DFT results

Ga₇P₅As₂ (R3m, No. 160)
functional: DFT (LDA)
volume per atom: 20.4 A^3/atom

Cs2RbInF6 (Fm-3m)
functional: DFT-r2SCAN
volume per atom: 21.2 A^3/atom

NaIrS2 (R-3m)
functional: optB88-vdW
volume per atom: 18.1 A^3/atom

TaMo₃Se₇Te (P3m1, No. 156)
functional: optB88-vdW
volume per atom: 22.4 A^3/atom

BAl2N3 (Imm2)
functional: DFT-r2SCAN
volume per atom: 8.8 A^3/atom

In₃GaP₃As (Amm2, No. 38)
functional: DFT-PBEsol
volume per atom: 24.7 A^3/atom

Sr₄Te₃ (R-3m, No. 166)
functional: r2SCAN+rVV10
volume per atom: 40.7 A^3/atom

Na₃Li₅S₄ (Pm, No. 6)
functional: MACE-MPA-0+D3(BJ) (machine-learned potential)
volume per atom: 16.9 A^3/atom